Calculated properties

B20-type manganese monogermanide, (100) surface, terminated by Mn over Ge
functional: DFT-r2SCAN
electron work function: 4.3 eV

Er2Rh3Si (No. 166), (10-11) surface, terminated by Rh over Er
functional: DFT-r2SCAN
electron work function: 3.5 eV

LaRh2Ge2 (No. 139), (001) surface, terminated by La over Ge
functional: DFT-r2SCAN
electron work function: 2.4 eV

CaCrOTe2 (No. 12), (20-1) surface, terminated by half a plane of Cr over Te
functional: DFT-r2SCAN
electron work function: 5.0 eV